Computed values

compound & space group & system & functional & remark & result & observed \\
\hline
Y₂RuAgC & P4/mmm & platinum replacing silver (PtAg), sublattice concentration 1/6 & DFT (r2SCAN) & - & a 4.982 Å; lattice parameter c 3.863 Å; mean distance between the dopant and its 22 nearest neighbours 3.579 Å; relative change in volume per atom -0.530 % & - \\
Au₃Ag₇ & C2/m & (100) surface, 7.9-Å-thick slab & HSE12s & - & density of states within about 0.2 eV of the Fermi energy 0.259 states/eV per atom & - \\
VTiSi₄ & F222 & - & hybrid DFT (HSE06) & doubtful: it includes the strain energy of another functional's geometry & formation energy -0.5 eV/atom & - \\
SrCaTi2O6 & I-42m & neutral Ti vacancy, 40-atom cell, from the pure elements & MACE-MPA-0 (machine-learned potential) & - & E_f 14.2 eV & - \\
TeSe & P212121 & (001) surface, 11.2 Å film & DFT (LDA) & - & E_vac − E_VBM 4.9 eV & - \\
Mn8Co & I4/mmm & - & MEAM (force field) & not the ground state & average volume per atom 12 Å3/atom & - \\
SiGe & P6̄m2 & - & hybrid DFT (HSE06) & - & calculated maximum bandgap in the neighbourhood of the Fermi energy 0.890 eV; calculated occupied-unoccupied gap 0.890 eV & Si0.5Ge0.5 (alloy, amorphous): optical gap 1.45 eV (film, hydrogenated a-Si,Ge:H, about 50 at.% Ge, glow discharge, Tauc plot) \\
Pt₅SSe₈Te & P3m1 & neutral platinum vacancy (VPt) (site 2 of 5), 45-atom simulation cell & r2SCAN+D3(BJ) & - & density of states within about 0.4 eV of the Fermi energy 0.269 states/eV per atom & - \\
SrScP & - & slab model of the (100) surface, ~10 Å thick, indexed on the ordered crystal's axes, outermost Sc replaced by Y & HSE12s+SOC & - & density of states within about 0.2 eV of the Fermi energy 0.535 states/eV per atom & - \\
Mn₃Rh₂Se₈ & C2/m & molybdenum replacing manganese (MoMn) (site 1 of 2), sublattice concentration 1/6 & HISS & not the ground state & total spin magnetic moment of the cell 21 μB; maximum local spin moment 4.624 μB & - \\
PdNi₄Cu₄ & I4/mmm & (001) surface, 3.5-Å-thick slab & DFT (PBEsol) & - & magnetic moment per atom 0.3 μB/atom & - \\
Sc₆HfZrO₁₂ & Pm & - & hybrid DFT (HSE06) & - & average volume per atom 11 Å3/atom & - \\